Calculated properties

GGA-PBEsol predicts that a neutral C interstitial in TaSi2 (space group P3212) (27-atom cell, Ta-rich) has an energy of formation of 3.57 eV.
GGA-PBEsol predicts that GdCoBC (space group Cc) has a calculated band-gap energy of 0.00 eV.
HSE predicts that a (110) slab of NaBaHgBi (space group F-43m) (5.7 Å film) has a calculated band-gap energy of 1.23 eV.
HSEsol predicts that a (010) slab of SrMg5In2 (space group Immm) (13.0 Å film) has an average DOS within approximately ±0.2 eV of the Fermi level of 0.417 states/eV per atom.